## NbBa3KO6 (R-3c)
r2SCAN results
rms vibrational amplitude of oxygen in the c direction at 298 K: 0.091 angstrom
O RMS displacement ⊥ c at 298 K: 0.097 angstrom